{"compound": "tetragonal ordered Zr0.75Ti0.25N", "space_group": "No. 123", "system": "Cl replacing N (ClN) (next to 1 Ti and 5 Zr), 1 in 16", "method": "DFT-r2SCAN", "density of states within about 0.4 eV of the Fermi level [states/eV per atom]": 0.387}